Simulation summary

Q: What does r2SCAN+rVV10 give for a Fm-3m Au(100)/Ia-3 Dy2O3(110) stack?
A: The shortest distance across is 2.19 Å and the interface dipole is 1.49 eV.

Task: estimate the r2SCAN+rVV10 result for a Cmcm YSi(001)/F-43m BeSe(110) stack.
Answer: shortest distance across 2.32 Å and interface dipole -1.34 eV

Task: estimate the r2SCAN+rVV10 result for a Fm-3m Ag(111)/P31c Si3N4(10-10) stack.
Answer: shortest distance across 2.22 Å and interface dipole -0.485 eV

Q: What does r2SCAN+rVV10 give for Im-3m V(110) on P63/mmc MoS2(0001), fit 2?
A: The shortest distance across is 2.27 Å and the interface dipole is -0.124 eV.

Q: What does r2SCAN+rVV10 give for a Fm-3m Au(110)/I-42d MgGeAs2(110) stack?
A: The shortest distance across is 2.47 Å and the interface dipole is 0.551 eV.

Task: estimate the r2SCAN+rVV10 result for a Fm-3m Pt(100)/P63cm YInO3(10-10) stack.
Answer: shortest distance across 2.05 Å and interface dipole 1.84 eV

Q: What does r2SCAN+rVV10 give for a Pm-3m ScAl3(100)/F-43m AlSb(100) stack?
A: The shortest distance across is 2.73 Å and the interface dipole is -0.853 eV.

Q: What does r2SCAN+rVV10 give for a Pbcn W2C(101)/Pbam PbZrO3(011) stack?
A: The shortest distance across is 1.91 Å and the interface dipole is -0.0800 eV.

Q: What does r2SCAN+rVV10 give for a Fm-3m HfC(100)/P21/c Ba3As14(010) stack, lattice match 2?
A: The shortest distance across is 1.92 Å and the interface dipole is -0.359 eV.

Task: estimate the r2SCAN+rVV10 result for Im-3m Fe(110) on Amm2 KNbO3(010).
Answer: shortest distance across 1.91 Å and interface dipole 0.763 eV

Q: What does r2SCAN+rVV10 give for a Fm-3m TaN(100)/I4/mmm Ba3In2O6(001) stack?
A: The shortest distance across is 1.80 Å and the interface dipole is 1.02 eV.

Q: What does r2SCAN+rVV10 give for a Fd-3m LuIr2(110)/F-43m CdS(110) stack?
A: The shortest distance across is 2.27 Å and the interface dipole is -0.0708 eV.

Task: estimate the r2SCAN+rVV10 result for an Immm Nb3B4(101)/P21/c Bi2O3(11-1) stack.
Answer: shortest distance across 1.97 Å and interface dipole 0.653 eV

Q: What does r2SCAN+rVV10 give for a Pm-3m YPt3(110)/I-42d MgGeAs2(110) stack?
A: The shortest distance across is 2.35 Å and the interface dipole is 0.0909 eV.

Q: What does r2SCAN+rVV10 give for a P-6m2 WC(10-10)/Pnma Mg2SiO4(100) stack?
A: The shortest distance across is 2.16 Å and the interface dipole is 0.759 eV.

Task: estimate the r2SCAN+rVV10 result for an Im-3m Li(111)/P-3m1 Sc2C(0001) stack.
Answer: shortest distance across 2.89 Å and contact potential -1.30 eV

Task: estimate the r2SCAN+rVV10 result for an I4/mmm VNi3(001)/Cmcm NaAlF4(010) stack.
Answer: shortest distance across 2.34 Å and interface dipole 2.30 eV

Q: What does r2SCAN+rVV10 give for a P4/mmm PdHg(111)/I-4 ZnAl2Te4(100) stack?
A: The shortest distance across is 2.44 Å and the interface dipole is -0.674 eV.

Q: What does r2SCAN+rVV10 give for a P3221 SiO2(10-10)/P3121 AlPO4(0001) stack, lattice match 2?
A: The shortest distance across is 1.61 Å.

Q: What does r2SCAN+rVV10 give for a Pm-3m ScPd3(100)/Pm-3m SrTiO3(100) stack?
A: The shortest distance across is 2.04 Å and the interface dipole is 2.82 eV.

Task: estimate the r2SCAN+rVV10 result for Fm-3m Au(110) on Cmce LaOS(111), fit 2.
Answer: shortest distance across 2.49 Å and interface dipole 2.32 eV

Q: What does r2SCAN+rVV10 give for a P63/mmc La(0001)/P63/m Ti3Se4(10-10) stack?
A: The shortest distance across is 2.88 Å and the contact potential is -0.222 eV.

Task: estimate the r2SCAN+rVV10 result for a R32 Ni3S2(21-31)/Cmc21 Si2N2O(110) stack.
Answer: shortest distance across 1.71 Å and interface dipole -0.418 eV

Task: estimate the r2SCAN+rVV10 result for a Fm-3m Au(110)/R-3 CaSnO3(01-12) stack.
Answer: shortest distance across 2.18 Å and interface dipole 1.00 eV

Task: estimate the r2SCAN+rVV10 result for a P63/mmc Hf2S(0001)/P63/mmc CuAlO2(10-10) stack.
Answer: shortest distance across 2.10 Å and interface dipole 0.741 eV

Task: estimate the r2SCAN+rVV10 result for a Pm-3m PdCu3(100)/P-1 HfZrO4(001) [baddeleyite (001)] stack.
Answer: shortest distance across 1.94 Å and interface dipole 0.480 eV

Task: estimate the r2SCAN+rVV10 result for a P4/nmm ZrSiS(001)/R3m GeTe(11-20) stack.
Answer: shortest distance across 3.09 Å and interface dipole 0.122 eV

Q: What does r2SCAN+rVV10 give for a Fm-3m Cu(110)/F-43m GaN(110) stack?
A: The shortest distance across is 1.96 Å and the interface dipole is -0.310 eV.

Q: What does r2SCAN+rVV10 give for Fm-3m Cu(100) on Pca21 CoAsS(100), fit 4?
A: The shortest distance across is 2.25 Å and the interface dipole is -0.535 eV.

Q: What does r2SCAN+rVV10 give for a Fm-3m Ag(111)/P63/mmc BN(0001) stack?
A: The shortest distance across is 3.36 Å and the interface dipole is 0.904 eV.

Q: What does r2SCAN+rVV10 give for a Fm-3m CoSi2(110)/I-42m NiSi3P4(102) stack?
A: The shortest distance across is 2.20 Å and the interface dipole is 0.0762 eV.

Q: What does r2SCAN+rVV10 give for a P42/mnm MoO2(100)/R-3c LaAlO3(10-14) stack?
A: The shortest distance across is 1.90 Å and the interface dipole is 2.20 eV.